DFT results

[mTASK] A15 V3Ir: calculated VBM–CBM gap = 0.00 eV [experimental value: band gap = 0 eV (A15, a metal, no gap)]
[HSE06] CdZnPb2Sb4 in No. 82: formation energy per atom = -0.01 eV atom⁻¹
[LDA] D03 Mn3Ga in Fm-3m (remark: not the ground state; doubtful): net magnetization = 0.03 μB/atom [experimental value: Mn3Ga (cubic D0_3, Fm-3m): saturation moment per atom = 0.133 μB (film, 300 K, on V-buffered MgO, possible atomic disorder)]
[r2SCAN+rVV10] TaNbCo6 in No. 225, +3% biaxial strain in the (110) plane: average DOS within approximately ±0.2 eV of the Fermi level = 0.769 states/eV per atom, elastic strain energy = 34.37 meV atom⁻¹, mean in-plane normal stress in the tension-positive convention = 14.96 GPa